| Formula | Symmetry | System | observed | Theory | Remark | Result |
|---|---|---|---|---|---|---|
| Ba2AlNbO6 | P4/mmm | - | - | PBEsol | doubtful: the gap is so narrow that the bands may be inverted | hole effective mass (harmonic mean over directions) 1.323 m₀ |
| Mg3GeO4 | Cm | - | - | rev-vdW-DF2 | doubtful | hole effective mass (harmonic mean over directions) 2.119 m₀ |
| TiSiC2 | P3m1 | - | - | PBE | - | hole effective mass (harmonic mean over directions) 0.687 m₀; arithmetic mean of the Voigt and Reuss shear moduli 82.13 GPa; Hill Young's modulus EH 214.1 GPa; elastic constant C11 334.3 GPa; elastic constant C12 103.3 GPa |
| Te2MoO9 | Cmmm | - | - | PW91 | doubtful: the gap is so narrow that the bands may be inverted | hole effective mass (harmonic mean over directions) 1.598 m₀ |
| SnGe3Si2N8 | Pm | - | - | r2SCAN+rVV10 | doubtful | hole effective mass (harmonic mean over directions) 1.817 m₀ |
| monoclinic ZrO2 | P21/c | +2.4% shear strain between [010] and [001] | - | PBE | doubtful: the differences between the cells may be largely numerical noise or rounding | hole effective mass (harmonic mean over directions) 2.598 m₀ |
| Ge3TiO8 | C2/m | - | - | LDA+U | - | hole effective mass (harmonic mean over directions) 1.413 m₀ |
| LiGePO5 | Pnma | - | - | LDA | doubtful | hole effective mass (harmonic mean over directions) 2.438 m₀ |
| Ga3PO7 | R3m | +3% biaxial strain in the (0001) plane | - | PBE | - | hole effective mass (harmonic mean over directions) 3.040 m₀ |
| MgZnHgTe3 | Imm2 | - | - | PBEsol+D3 | - | hole effective mass (harmonic mean over directions) 0.164 m₀ |
| HgZn5Se2Te4 | P3m1 | - | - | PBEsol | doubtful: the gap is so narrow that the bands may be inverted | hole effective mass (harmonic mean over directions) 0.129 m₀ |
| In2GeHfO7 | Cm | +1.5% biaxial strain in the (001) plane | - | PBEsol | doubtful | hole effective mass (harmonic mean over directions) 2.148 m₀ |
| InGaAl2N4 | P3m1 | - | - | PBE | - | hole effective mass (harmonic mean over directions) 0.659 m₀ |
| MgZn4S4Se | R3m | +2.4% biaxial strain in the (0001) plane, other dimensions held | - | PBEsol | - | hole effective mass (harmonic mean over directions) 0.412 m₀; strain-induced change in total energy 11.12 meV/atom; average in-plane normal stress (+ tensile, − compressive) 3.619 GPa |
| ordered AlSb0.5As0.5 | P3m1 | - | - | PBE | doubtful: the gap is so narrow that the bands may be inverted | hole effective mass (harmonic mean over directions) 0.207 m₀ |
| Zn2Cd2SeTe3 | C2 | - | - | optB86b-vdW | - | hole effective mass (harmonic mean over directions) 0.159 m₀ |
| HfF2I2 | Cmmm | - | - | LDA | - | hole effective mass (harmonic mean over directions) 0.731 m₀ |
| ordered MoS1.5Se0.5 | P3m1 | -3% biaxial strain in the (0001) plane | - | PBEsol | - | hole effective mass (harmonic mean over directions) 1.045 m₀ |
| HfSnSi2O8 | I-4m2 | - | - | rSCAN | - | hole effective mass (harmonic mean over directions) 2.292 m₀ |
| ordered AlP0.8Sb0.2 | Imm2 | - | - | revPBE+D3(BJ) | - | hole effective mass (harmonic mean over directions) 0.354 m₀ |
| Mg2ZnO3 | P3m1 | -2.4% biaxial strain in the (0001) plane | - | r²SCAN | - | hole effective mass (harmonic mean over directions) 1.099 m₀; strain-induced change in total energy 9.299 meV/atom; average in-plane normal stress (+ tensile, − compressive) -5.475 GPa |
| ordered Si0.25Ge0.75O2 | C2/m | - | - | rev-vdW-DF2 | - | hole effective mass (harmonic mean over directions) 1.357 m₀ |
| beta-quartz SiO2 | - | +0.75% biaxial strain in the (10-10) plane | - | PBEsol | doubtful | hole effective mass (harmonic mean over directions) 2.293 m₀ |
| KCoO2 | Cmme | +1% biaxial strain in the (110) plane | - | PBEsol | doubtful | hole effective mass (harmonic mean over directions) 1.041 m₀ |
| chalcopyrite CuGaS2 | I-42d | - | hole mass 0.69 m_e (chalcopyrite) | rSCAN | - | hole effective mass (harmonic mean over directions) 0.429 m₀ |
| ordered InSe0.5S0.5 | P-6m2 | -0.8% biaxial strain in the (0001) plane | - | PBE+D3 | - | hole effective mass (harmonic mean over directions) 0.186 m₀; strain-induced change in total energy 0.988 meV/atom; average in-plane normal stress (+ tensile, − compressive) -0.640 GPa |
| double perovskite Cs2CuBiCl6 | Fm-3m | - | - | optB88-vdW | - | hole effective mass (harmonic mean over directions) 0.472 m₀ |
| ordered Sn0.5Si0.5O2 | Cmmm | - | - | r2SCAN+D3(BJ) | - | hole effective mass (harmonic mean over directions) 1.366 m₀ |
| ordered Ge0.5Sn2.5N4 | Pm | - | - | PBE | doubtful: the gap is so narrow that the bands may be inverted | hole effective mass (harmonic mean over directions) 2.608 m₀ |
| alpha-CsCl | Pm-3m | - | - | MS2 | doubtful | hole effective mass (harmonic mean over directions) 1.533 m₀ |
| scheelite-type NaO4I | I4_1/a | - | - | LDA | doubtful | hole effective mass (harmonic mean over directions) 6.450 m₀ |
| ordered Ge0.2Si0.8C | I-4m2 | -2.4% uniaxial strain along [110] | - | LDA | - | hole effective mass (harmonic mean over directions) 0.486 m₀; strain-induced change in total energy 6.124 meV/atom; stress along the uniaxial loading direction (positive for tension) -7.737 GPa |